F at the (310)[001] Σ5 STGB of bcc Mo, interstitial, 6.37 solute atoms per nm² | r²SCAN (remark: the solute changed the boundary's structure) | minimum F–Mo separation 2.24 Å | Q_Bader of solute F -0.83 e | change in grain boundary normal expansion with respect to the clean boundary 0.40 Å